DFT results

According to r²SCAN, an O atom (neighbours Ga at 1.88 Å (which has 5 O), Ga at 1.92 Å (5 O), In at 2.29 Å (6 O); 2.6 Å from the defect) at interstitial H (charge -1; as H on metal; nearest metals Ga at 1.6 Å, Zn at 2.5 Å, Zn at 2.8 Å, Ga at 3.1 Å and Ga at 3.2 Å) in a-InGaZnO$_{4}$ model prepared by cooling at 270 K/ps (remark: such values missed their lab check; a learned potential made the glass; usually not the lowest form at this charge) has a NQCC C_Q for ¹⁷O of -4.25 MHz and a η$_{Q}$ of 0.83.
According to HSE06-D3(BJ)//r2SCAN+rVV10, the reaction Ca* + 2 F* + SiBr4(g) → Ca vacancy + CaFBr(g) + SiFBr3(g) at a top Ca atom (originally bonded to 7 F) on CaF$_{2}$(111) (cell area 1.52 nm²) (remark: r2SCAN+rVV10 missed its lab check on which materials etch) has an overall ΔE per removed atom of 5.59 eV.
According to GGA-PBEsol, the $\mathrm{Mn_{Ir}}$ defect in Ir (remark: it may have changed its form; this method missed its lab check) has an E$_{f}$(ε) − E$_{f}$(0) for biaxial strain ε = -2% in the (111) plane of -212 meV and an E$_{f}$(ε) − E$_{f}$(0) for biaxial strain ε = +2% in the (111) plane of 125 meV.
According to HISS, the $\mathrm{Li_{In}}$ defect in c-In$_{2}$O$_{3}$ (indium site having 6 oxygen neighbours, mean distance 2.19 Å, excess of spin-up over spin-down worth 1 μB at charge -1 and 0 μB at charge -2) (remark: one charge is never the lowest (negative U); the host also self-traps holes; from an extrapolated curve; such barriers missed their lab check, and real ones can be far lower) has a classical hole-capture energy barrier from the crossing of the configuration-coordinate curves, initial charge -2 of 0.10 eV.
At the GGA-PBEsol level, Cu_6/α-cristobalite SiO$_{2}$(101), F coverage 4.9 per nm² (most favorable adsorption geometry found, cluster unreacted with the surface) (remark: the same calculation in r2SCAN+rVV10 missed its lab check) shows a binding energy per atom relative to isolated adatoms (positive = bound) of 2.11 eV, an energy per atom relative to the bulk metal of 1.88 eV, a mean adsorption energy per atom relative to free atoms (positive = exothermic) of 2.19 eV, a dissociation energy into adsorbed 4-atom and 2-atom clusters of 2.75 eV and a dissociation energy into adsorbed 3-atom and 3-atom clusters of 3.86 eV.
According to RPBE//rev-vdW-DF2, the dissociation of adsorbed CH$_{3}$CH$_{2}$CH$_{2}$C into adsorbed CH$_{3}$CH$_{2}$CHC and H on the Al/Sc-terminated Al$_{3}$Sc(111) surface (remark: not checked against measurements) has a reaction energy E$_{rxn}$, non-interacting separate adsorbates of -0.26 eV.
At the rev-vdW-DF2 level, BuSH adsorbed on bare NiAl(110) (non-dissociative adsorption, θ = 1.08 nm⁻²) shows a length of the shortest adsorbate-to-surface S-Ni bond of 2.28 Å.
According to r2SCAN+rVV10, a free-standing (101) film of 8 cation layers cut from tetragonal (P42/nmc) HfO2 (indexed on a 3.6 × 3.6 × 5.2 Å cell, with 4 × (O replaced by 2 F) on each face per 45 Å² cell) (remark: not checked against measurements; it may have no barrier to the lower form; only metastable) has an expansion (+) or contraction (−) of the 7–8 cation layer spacing relative to bulk (numbering starts at the face with the higher vacuum level) of 8.7 %.
According to harmonic free energies on rev-vdW-DF2, an adlayer of NH3 on Ru(10-15) (1.35 nm² cell) (remark: rough, and ignores reactions) has a coverage in equilibrium with 10 Pa of NH$_{3}$ at 200 °C of 0.7 per nm², a coverage in equilibrium with 10 Pa of NH$_{3}$ at 300 °C of 0.7 per nm² and a coverage in equilibrium with 10 Pa of NH$_{3}$ at 400 °C of 0.0 per nm².
At the r²SCAN level, Fe on Mo's site in Mo (Im-3m) (remark: the same calculation in PBEsol missed its lab check) shows a defect relaxation volume of -2.9 Å³, a biaxial strain coefficient of the formation energy, (110) plane, tensile strain positive of 54 meV/% and a strain derivative of the defect formation energy under uniaxial tension along [100] of 25 meV/%.
At the r2SCAN+rVV10 level, AlN(0001) with a mixed termination of 75% Al–NH$_{2}$ and 25% Al–NH$_{3}$, after Cl replaces 1.0 × 10¹⁴ NH$_{2}$ per cm² (cell area 1.00 nm²) (remark: the polar slab has an unscreened field) shows a pre-modification mean Bader charge of surface Al that becomes bonded to 1 added Cl of 2.50 e, a post-modification mean Bader charge of surface Al bound to 1 added Cl of 2.49 e, a mean Al–N back-bond length before modification, for back bonds that stay intact, surface Al bonded to 1 of the added Cl of 1.898 Å and a mean Al–N back-bond length after modification, intact back bonds of surface Al bonded to 1 added Cl of 1.871 Å.
According to r2SCAN+rVV10//rev-vdW-DF2, TiBr$_{4}$* decomposition to TiBr$_{3}$* + Br* on the Si termination of C49-TiSi$_{2}$(021) in the a < c < b cell setting (remark: this method puts whole depositions too far uphill; the surface itself rearranges) has a reaction energy E$_{rxn}$, non-interacting separate adsorbates of -1.75 eV.